First-principles data

Cmcm Y3Ge4(001) on I4mm BaSrTi2O6(100) [perovskite (110)]; r2SCAN+rVV10; shortest nearest-neighbor distance across the interface: 2.10 Å; interface dipole Δ: -0.836 eV